DFT results

According to scalar-relativistic r2SCAN, a neutral B atom interacting with a neutral V atom in vacuum (lowest electronic state found, interaction energy divided by the bare nuclear Coulomb repulsion) (remark: not checked against measurements) has a screening function of the repulsive pair potential at 0.35 Å of 0.155, a screening function of the repulsive pair potential at 0.4 Å of 0.127, a screening function of the repulsive pair potential at 0.45 Å of 0.106 and a screening function of the repulsive pair potential at 0.5 Å of 0.0888.

At the scalar-relativistic r2SCAN level, an isolated pair of neutral C and Se atoms (lowest electronic state found, the interaction energy over the bare nuclei's repulsion) (remark: not checked against measurements) shows a screening function of the repulsive pair potential at 0.9 Å of 0.0173, a screening function of the repulsive pair potential at 1 Å of 0.0108, a screening function of the repulsive pair potential at 1.1 Å of 0.00590, a screening function of the repulsive pair potential at 1.2 Å of 0.00238, a screening function of the repulsive pair potential at 1.3 Å of -4.88e-05 and a screening function of the repulsive pair potential at 1.4 Å of -0.00167.

According to scalar-relativistic r2SCAN, a neutral Ca atom interacting with a neutral Bi atom in vacuum (lowest electronic state found, interaction energy divided by the bare nuclear Coulomb repulsion) (remark: not checked against measurements; lacks spin-orbit coupling, which matters here) has a screening function of the repulsive pair potential at 1.1 Å of 0.00636, a screening function of the repulsive pair potential at 1.2 Å of 0.00478, a screening function of the repulsive pair potential at 1.3 Å of 0.00360, a screening function of the repulsive pair potential at 1.4 Å of 0.00267, a screening function of the repulsive pair potential at 1.5 Å of 0.00197 and a screening function of the repulsive pair potential at 1.6 Å of 0.00145.

At the scalar-relativistic r2SCAN level, a neutral Cd atom interacting with a neutral Cs atom in vacuum (lowest electronic state found, interaction energy divided by the bare nuclear Coulomb repulsion) (remark: not checked against measurements) shows a screening function of the repulsive pair potential at 1.4 Å of 0.00216, a screening function of the repulsive pair potential at 1.5 Å of 0.00161, a screening function of the repulsive pair potential at 1.6 Å of 0.00122, a screening function of the repulsive pair potential at 1.8 Å of 0.000710, a screening function of the repulsive pair potential at 2 Å of 0.000427 and a screening function of the repulsive pair potential at 2.2 Å of 0.000264.